Simulation summary

MgAl$_{14}$O$_{30}$N$_{2}$H$_{6}$ (#2) (element: N) was studied in BSE on r²SCAN, where its depth of the N K edge's first peak under the conduction band by the Bethe-Salpeter equation equals 6.2 eV and its linear dichroism of the N K edge equals 21.64 Mb.